Task: estimate the LDA result for InGaSbBi (I212121) (remark: doubtful: it includes the strain energy of another functional's geometry).
Answer: enthalpy of mixing ΔH_mix from the I-42d end members In2SbBi and Ga2SbBi 12.34 meV per atom